DFT results

| Compound | Space group | System | Functional | Remark | Result |
|---|---|---|---|---|---|
| Ba3SrTa2O9 | P63/m | electrons | r2SCAN + spin-orbit coupling | - | Seebeck coefficient at 600 K and a carrier concentration of 1e+18 cm⁻³ -678 uV/K; Seebeck coefficient at 600 K and a carrier concentration of 1e+19 cm⁻³ -480 uV/K; Seebeck coefficient at 600 K and a carrier concentration of 1e+20 cm⁻³ -290 uV/K; Seebeck coefficient at 600 K and a carrier concentration of 1e+21 cm⁻³ -138 uV/K |
| orthorhombic FeLaCaO₄ | C222₁ | - | r2SCAN+U | has imaginary modes | frequency of the most unstable phonon mode -103 cm^-1; upper limit of the phonon spectrum 750 cm^-1 |
| orthorhombic stannous chlorophosphate | Ama2 | mobile electrons | HSE06 + spin-orbit coupling | - | Seebeck coefficient at 600 K and a carrier concentration of 1e+18 cm⁻³ -611 uV/K; Seebeck coefficient at 600 K and a carrier concentration of 1e+19 cm⁻³ -413 uV/K; Seebeck coefficient at 600 K and a carrier concentration of 1e+20 cm⁻³ -225 uV/K; Seebeck coefficient at 600 K and a carrier concentration of 1e+21 cm⁻³ -81 uV/K |
| hexagonal CuDy₃SiS₇ | P6₃ | - | r²SCAN | - | per-axis rms displacement of Dy atoms from equilibrium at 298 K 0.085 Å; per-axis rms displacement of Cu atoms from equilibrium at 298 K 0.103 Å; per-axis rms displacement of Si atoms from equilibrium at 298 K 0.078 Å; per-axis rms displacement of S atoms from equilibrium at 298 K 0.085 Å |
| monoclinic SnFeLaSrO₆ | Pc | - | r2SCAN+U and HSE06 | - | stiffness matrix element C11 284 GPa; stiffness matrix element C12 116 GPa; stiffness matrix element C13 130 GPa; stiffness matrix element C22 255 GPa; stiffness matrix element C23 109 GPa; stiffness matrix element C33 268 GPa |
| monoclinic Sn₂SrF₆ | C2/c | - | r²SCAN | - | calculated electronic band gap 3.89 eV |
| FeAl2Se3S | P1 | at 300 K | r²SCAN | - | median MFP of heat-carrying phonons 110 nm; thermal-conductivity-weighted median phonon group velocity 2.5 km s⁻¹; median τ of heat-carrying phonons 38 ps |
| triclinic PbK₄O₄ | P-1 | p-type carriers | r2SCAN + spin-orbit coupling | The holes are so heavy that they may hop rather than move in bands, which the calculation assumes | Seebeck coefficient at 300 K and a carrier concentration of 1e+18 cm⁻³ 814 uV/K; Seebeck coefficient at 300 K and a carrier concentration of 1e+19 cm⁻³ 616 uV/K; Seebeck coefficient at 300 K and a carrier concentration of 1e+20 cm⁻³ 418 uV/K; Seebeck coefficient at 300 K and a carrier concentration of 1e+21 cm⁻³ 222 uV/K |
| triclinic CrMn₂CuO₆ | P1 | for T = 600 K | r2SCAN+U | - | ω at 50% κph accumulation (100 nm grains) 102 cm^-1; ω at 90% κph accumulation (100 nm grains) 254 cm^-1 |
| orthorhombic RbH₃FPO₄ | Pna2₁ | - | r²SCAN | - | maximum polar LO phonon wavenumber 2883 cm^-1 |
| cubic HoKRb₂F₆ | - | p-type carriers | r2SCAN + spin-orbit coupling | The holes are so heavy that they may hop rather than move in bands, which the calculation assumes | Seebeck coefficient at 900 K and a carrier concentration of 1e+18 cm⁻³ 922 uV/K; Seebeck coefficient at 900 K and a carrier concentration of 1e+19 cm⁻³ 724 uV/K; Seebeck coefficient at 900 K and a carrier concentration of 1e+20 cm⁻³ 525 uV/K; Seebeck coefficient at 900 K and a carrier concentration of 1e+21 cm⁻³ 326 uV/K |
| hexagonal CuHo₃GeS₇ | P6₃ | for T = 300 K | r²SCAN | - | 50% thermal conductivity accumulation frequency 37 cm^-1; 90% thermal conductivity accumulation frequency 73 cm^-1 |